Calculated properties

amorphous SiO2 with 1.4 free OH per nm², one impact of a neutral 25 eV Kr atom, incident along the normal, on a line that passes 0.34 Å from O 0.6 Å below the top and 1.46 Å from Si 1.2 Å below the top, slab at 0 K / r2SCAN molecular dynamics (remark: the total energy wasn't well conserved; one trajectory, not a mean; a learned potential made the glass) / greatest recoil energy of any of the slab's O atoms: 6.68 eV / greatest recoil energy of any of the slab's Si atoms: 1.65 eV / greatest recoil energy of any of the slab's H atoms: 0.30 eV